Computed values

Q: What does AM05 give for TiTa2W3 (P2/m)?
A: The volume is 16.2 Å³/atom.